- AuBaGe in P6₃/mmc: TM density of states N(E) averaged over approximately E_F ± 0.4 eV 0.737 states/eV per atom
- Co₆CuNi₇ in P3m1: DFT (r2SCAN) density of states N(E) averaged over approximately E_F ± 0.4 eV 0.912 states/eV per atom, spin polarisation near the Fermi level -71.01 %, maximum spin magnetic moment on a single atom 2.047 μ_B
- Au₂Ga₂Sn in P6₃/mmc, point defect Si_Ga, 1 in 12: TM density of states N(E) averaged over approximately E_F ± 0.4 eV 0.325 states/eV per atom
- S₂TaTe₂Zr in P3m1: HSE06+D3(BJ) density of states N(E) averaged over approximately E_F ± 0.4 eV 0.379 states/eV per atom
- C₃Hf₃N₂Ti₂ in R3m, neutral point defect V_C (site 3 of 3), 40-atom cell: DFT (PBEsol) density of states N(E) averaged over approximately E_F ± 0.4 eV 0.278 states/eV per atom
- NiAs-type AlP: WC (remark: doubtful) density of states N(E) averaged over approximately E_F ± 0.4 eV 0.201 states/eV per atom
- Mo₂Ta in I4/mmm, point defect Pb_Mo, 1 in 18: r²SCAN+rVV10 density of states N(E) averaged over approximately E_F ± 0.4 eV 0.558 states/eV per atom
- Cu₅Pd₃ in Cmmm, neutral point defect Oᵢ, 32-atom cell: hybrid DFT (HSE06) density of states N(E) averaged over approximately E_F ± 0.4 eV 0.226 states/eV per atom
- Ir₂PdW in P6̄m2, point defect Pt_Pd, under +0.75% of biaxial strain in the (0001) plane, 1 in 9: DFT (PBEsol) density of states N(E) averaged over approximately E_F ± 0.4 eV 0.760 states/eV per atom
- Ca3Mg4La in P4/mmm, neutral La-on-Ca antisite (site 1 of 2), 32-atom cell: DFT (PBEsol) density of states N(E) averaged over approximately E_F ± 0.4 eV 0.934 states/eV per atom
- HfP₂Sb₂Zr₃ in P3m1: hybrid DFT (HSE06) density of states N(E) averaged over approximately E_F ± 0.4 eV 0.229 states/eV per atom
- Al₃Cu₂Pt₃ in P4mm: hybrid DFT (HSE06) density of states N(E) averaged over approximately E_F ± 0.4 eV 0.283 states/eV per atom